{"compound": "Si", "space_group": "Fd-3m", "system": "F interstitial at the Lomer dislocation, Burgers vector 1/2⟨110⟩, line along ⟨110⟩, glide plane (001), core structure: 5/7 ring, one defect per 15.4 Å of line", "method": "HSE06 on r2SCAN geometries", "remark": "the same calculation in r2SCAN missed its lab check; the crystal between the cell's cores is strongly sheared", "binding energy to the dislocation (positive if they attract, Fermi level 0.23 eV above the valence band) [eV]": 1.19, "binding energy to the dislocation (positive if they attract, Fermi level 0.93 eV above the valence band) [eV]": 1.40}